Calculated properties

r²SCAN gives t-Hf0.5Zr0.5O2:Sc (P42/nmc) with 18.8% Sc on the cation sublattice and 4.69% charge-compensating V_O on the O sublattice (σ = 0, single SQS configuration, Hf13Zr13Sc6O61) (remark: not checked against measurements; the tetragonal cell is distorted, and is tetragonal only on average; nearer to cubic than to tetragonal) a shortest lattice parameter of the pseudocubic cell of 5.091 angstrom, an intermediate pseudocubic lattice constant of 5.092 angstrom and a longest pseudocubic lattice constant of 5.099 angstrom.

DFT-LDA gives antipolar HfO2 (orthorhombic, Pbca, No. 61) with cation-site occupancies of 6.25% Y and 3.12% Ti and a compensating O-site vacancy fraction of 1.56% (σ = 0, single SQS configuration, Hf29Y2TiO63) (remark: not checked against measurements) a shortest lattice parameter of the pseudocubic cell of 4.975 angstrom, an intermediate pseudocubic lattice constant of 5.004 angstrom and a longest pseudocubic lattice constant of 5.184 angstrom.

r²SCAN gives tetragonal P42/nmc Hf0.5Zr0.5O2 co-doped with La on 6.25% of cation sites and F on 3.12% of anion sites (σ = 0, single SQS configuration, Hf15Zr15La2O62F2) (remark: not checked against measurements; the tetragonal cell has distorted in this method) a shortest lattice parameter of the pseudocubic cell of 5.132 angstrom, an intermediate pseudocubic lattice constant of 5.144 angstrom and a longest pseudocubic lattice constant of 5.261 angstrom.

GGA-PBEsol gives B:Hf0.5Zr0.5O2 in the antipolar Pbca phase, 6.25 cation% B, with compensating V_O on 1.56% of O sites (σ = 0, single SQS configuration, Hf15Zr15B2O63) (remark: not checked against measurements) a shortest lattice parameter of the pseudocubic cell of 5.041 angstrom, an intermediate pseudocubic lattice constant of 5.041 angstrom and a longest pseudocubic lattice constant of 5.217 angstrom.